- amorphous SiO2 with 4.1 OH per nm², reaction [C6H5N]H* + MoO2Cl2 → [C6H5N]MoO2Cl* + HCl at a full inhibitor layer of aniline (bound by aniline + OH* → C6H6N* + H2O; 3.4 per nm²), 1.45 nm² cell, gas at 10 Pa: transition-state theory on rev-vdW-DF2//r2SCAN+rVV10 (remark: not checked against measurements; one patch of a glass that a learned potential made; the slab has a lower form; with estimated vibrations) log10 of the net rate per site in s⁻¹, ignoring competing reactions (250 °C) -13.1, log10 of the net rate per site in s⁻¹, ignoring competing reactions (400 °C) -10.3, log10 of the net rate per site in s⁻¹, ignoring competing reactions (550 °C) -8.4
- amorphous Si3N4 surface with 4.3 F atoms and 4.3 NH groups per nm², reaction RuO4 → RuO4* (with its Ru=O added across a bond of the surface's Si, which opens), 1.16 nm² cell, gas at 10 Pa: transition-state theory on r2SCAN+rVV10 (remark: this method missed its lab check on sticking probabilities; its edge-sharing tetrahedra may be unusually reactive; one patch of a glass that a learned potential made; the product can fall back, so it assumes a further step that takes 1 s; the slab has a lower form; with estimated vibrations) log10 of the net rate per site in s⁻¹, ignoring competing reactions (150 °C) -11.3, log10 of the net rate per site in s⁻¹, ignoring competing reactions (250 °C) -11.7, log10 of the net rate per site in s⁻¹, ignoring competing reactions (350 °C) -11.9, log10 of the net rate per site in s⁻¹, ignoring competing reactions (450 °C) -12.1